First-principles data

r2SCAN gives an In atom (bonded to 5 O at 2.03 to 2.41 Å) in In-Zn-O in the amorphous phase (In:Zn at. ratio 2:1) (defect-free, quenched sample 5) (remark: such values missed their lab check, which had only other elements; a learned potential made the glass) a ¹¹⁵In C_Q of -208 MHz and a quadrupole asymmetry parameter η of 0.33.